HSE06, intrinsic part, bands filled at 300 K run on La2CoGaO6 (space group R-3) finished: spin Hall conductivity in HSE06 = 3 ħ/e S/cm, spin Hall conductivity in HSE06 with the spin along its own flow = 0 ħ/e S/cm
HSE06, intrinsic part, bands filled at 300 K run on tetragonal GaHf2Sb3 (space group P-4m2, tetragonal) finished: spin Hall conductivity in HSE06 = -61 ħ/e S/cm, spin Hall conductivity in HSE06 with the spin along its own flow = 90 ħ/e S/cm